Simulation summary

Within DFT-LDA, FeBe4B (R3m) is found to have a bulk modulus of 203 GPa.